Simulation summary

Q: What does r2SCAN give for RuVSi$_4$ (No. 123)?
A: The mean atomic volume is 14.6 Å3/atom.